Simulation summary

W₂AlB₂(041) [Cmmm] by DFT (r2SCAN) → surface energy 2.44 J/m²
Ba₃ScRuSbO₄(001) [P4/nmm] by r2SCAN+rVV10 → surface energy 0.60 J/m²
Mn₂Cr₅SbO₁₂(101̄0) [P3̄m1] by r2SCAN+U → surface energy 1.76 J/m²
Ni3Ga2GeSi3 [Cmce], (111) surface, no spin by DFT (r2SCAN) (remark: perhaps lowered by a distortion) → surface energy 1.08 J/m²
Ti₃O(202̄1) [P6₃/mmc] by DFT (r2SCAN) → surface energy 2.11 J/m²
Mg₂SnSiN₄(102) [I4̄2m] by DFT (r2SCAN) → surface energy 1.91 J/m²
RuIr2Zn9 [P63/mmc], (21-30) surface by DFT (r2SCAN) → surface energy 1.26 J/m²
MgCu₃(011̄8) [R3m] by DFT (r2SCAN) → surface energy 1.43 J/m²